{"formula": "CoInF6", "sg": "P-1", "xc": "r2SCAN+U", "highest magnetic moment on any atom [μB]": 3.17, "magnetic polarization J [T]": 0.00, "energy of the lowest non-ferromagnetic order relative to the ferromagnetic state [meV per magnetic atom]": -4}
{"formula": "manganese chromate (MnCrO4)", "sg": "Cmmm", "expt.": "Mn0.5Cr0.5O2 (alloy, orthorhombically distorted rutile, CaCl2 type, Pnnm): saturation moment per atom = 0.107 μB", "xc": "PBE", "highest magnetic moment on any atom [μB]": 2.29, "magnetic polarization J [T]": 0.00, "spin polarization ratio at the Fermi energy (absolute value) [%]": 0.0, "energy of the lowest non-ferromagnetic order relative to the ferromagnetic state [meV per magnetic atom]": -46}
{"formula": "LiUOsO6", "sg": "P-31c", "xc": "r2SCAN", "highest magnetic moment on any atom [μB]": 1.21, "magnetic polarization J [T]": 0.00, "energy of the lowest non-ferromagnetic order relative to the ferromagnetic state [meV per magnetic atom]": -26}
{"formula": "Na2FeO3", "sg": "Cmc2_1", "xc": "r2SCAN+U", "highest magnetic moment on any atom [μB]": 3.04, "magnetic polarization J [T]": 0.00, "energy of the lowest non-ferromagnetic order relative to the ferromagnetic state [meV per magnetic atom]": -14}